Within r2SCAN ΔSCF on HSE06 geometries, an O atom (bonded to 1 H at 0.96 Å, 1 Si at 1.68 Å and 1 In at 2.39 Å; bonded to the added H; 2.0 Å into the amorphous SiO2 from the interface) at interstitial H (charge +1; 2.8 Å into the amorphous SiO2 from the interface) in a stack of SiO2 on InGaZnO4 (both amorphous, model 2) (remark: atoms' shifts narrowly missed their lab check; one small model of the interface; includes this model's interface dipole) is found to have an O 1s CLS vs. mean BE inside defect-free a-InGaZnO4 of 3.68 eV. The (F(C)–Ti(Si)) defect complex in 4H-silicon carbide (ground-state configuration in each charge state) was studied in HSE06 (remark: not checked against measurements), where its relaxation volume for q = +1, EF at the VBM equals 7.2 Å3, its relaxation volume of the defect with charge +1, electron chemical potential at the CBM equals 7.6 Å3, its formation energy shift per percent of tensile biaxial (001) strain, q = +1, at EF = EV equals -202 meV/%, its strain derivative of the defect formation energy for uniaxial stress along [100] (tensile strain positive), charge state +1, EF at the VBM, minimum over defect orientations equals -94 meV/% and its maximum strain derivative of the defect formation energy over orientations, uniaxial tension along [100], charge state +1, Fermi level at the VBM equals -51 meV/%.